First-principles data

amorphous In-Ga oxide (In:Ga = 2:1), In atom (bonded to 6 O; 3.18 Å from the defect) at interstitial H (charge +1; as a hydroxyl; nearest metals In at 2.3 Å, Ga at 2.4 Å, Ga at 2.7 Å, In at 3.0 Å and In at 3.2 Å)
functional: r2SCAN meta-GGA
remark: not checked against measurements; a learned potential made the glass; without the cell's charged background, about 0.2 eV higher per unit of positive charge; with the core hole its sign may differ
initial-state In 1s core-level binding energy shift relative to the In average in the defect-free film: 0.24 eV
In 1s binding energy shift without final-state effects, relative to the same atom in the absence of the defect: 0.23 eV

amorphous In-Zn-O with In:Zn = 2:1, In atom (bonded to 6 O; to 5 O without the defect; 2.83 Å from the defect) at an O vacancy holding one H (charge +1; as H on metal; the missing O was bonded to 4 In; nearest metals In at 1.9 Å, In at 2.4 Å, In at 2.4 Å, In at 2.8 Å and Zn at 3.5 Å)
functional: r2SCAN meta-GGA
remark: not checked against measurements; a learned potential made the glass; without the cell's charged background, about 0.2 eV higher per unit of positive charge; with the core hole its sign may differ
initial-state In 1s core-level binding energy shift relative to the In average in the defect-free film: 0.27 eV
In 1s binding energy shift without final-state effects, relative to the same atom in the absence of the defect: 0.30 eV